DFT results

Within r2SCAN+rVV10, the etch step (*Si)SiH2Cl + HCl(g) → *SiH + SiH2Cl2(g) (HCl breaking the last Si-Si back bond) on H/Si(111) at a coverage of one H on every top-layer Si atom (1.15 nm² cell) (remark: not checked against measurements) is found to have a reactant adsorption energy (negative if bound) of -0.21 eV, an E(separated products) − E(separated reactants) of -0.65 eV, an energy of reaction from infinitely separated reactants to surface-bound products prior to desorption of -0.85 eV and an E_des of the gaseous product of 0.20 eV.